DFT results

| crystal | case | theory | remark | result |
|---|---|---|---|---|
| gas-phase dissociative ionization e⁻ + InMe2(SH) → InMe(SH) + CH3⁺ + 2 e⁻ | - | r2SCAN-D4//ωB97X-D3(BJ) | not checked against measurements | thermodynamic energy threshold E_thr at 0 K 12.54 eV |
| gaseous MoCl2Br3 | name: tribromodichloromolybdenum | binary-encounter-Bethe (BEB) theory on Hartree-Fock orbitals with an ωB97M-V threshold | not checked against measurements; its ionization threshold is unsure; Hartree-Fock's electronic state may differ from DFT's | electron-impact total ionization cross section (TICS) at 70 eV 20.9 Å²; electron-impact total ionization cross section (TICS) at 100 eV 20.0 Å²; electron-impact total ionization cross section (TICS) at 200 eV 15.4 Å²; electron-impact total ionization cross section (TICS) at 500 eV 8.82 Å²; electron-impact total ionization cross section (TICS) at 1000 eV 5.29 Å² |
| C₂H₅* → C₂H₄* + H* on Mo(321) | - | optB88-vdW//rev-vdW-DF2 | not checked against measurements | energy change of the surface reaction, each species adsorbed on its own -0.27 eV |
| mono-H-terminated Si(100)-(2×1) (one H bonded to each dimer atom) following adsorption of 0.8 HCl per nm² | removal of one surface atom as SiH2(g), 1.18 nm² surface cell | HSE06//r2SCAN+rVV10 | not checked against measurements; a rebuilt layer, which a real surface needn't reach; an upper bound | energy cost of removal at the easiest site found, with any ligands abstracted from the surface 4.62 eV |